Simulation summary

Task: estimate the WC result for ordered Cs0.25K0.5Na0.25 [No. 123] (remark: doubtful: it includes the strain energy of another functional's geometry).
Answer: energy of mixing from CsK3 and CsNa3 in the P4/mmm structure 4.267 meV/atom